DFT results

In on As's site near the interface of HfO2 on In-terminated InAs(001), 5.0 Å into the InAs from interface 2, the lower cation-terminated (001) face of InAs against HfO2, at a site bonded to 4 In by HISS (remark: one site in one model; one charge is only metastable; the same calculation in HSE06 missed its lab check) => trap energy ET − EV for the +2/+1 transition, with respect to the InAs valence band -0.02 eV, trap energy ET − EV for the -1/-2 transition, with respect to the InAs valence band 0.92 eV
an As vacancy with added H near the interface of Al2O3 on In-terminated InAs(001), 2.0 Å into the InAs from interface 1, the upper cation-terminated (001) face of InAs against Al2O3 by HISS (remark: one site in one model; one charge is only metastable; the passivant doesn't stay bonded at the defect; includes a wider rearrangement of the stack; its depth differs with its charge; the same calculation in HSE06 missed its lab check) => trap energy ET − EV for the +2/-2 transition, with respect to the InAs valence band 0.62 eV, trap energy ET − EV for the -1/-2 transition, with respect to the InAs valence band -0.10 eV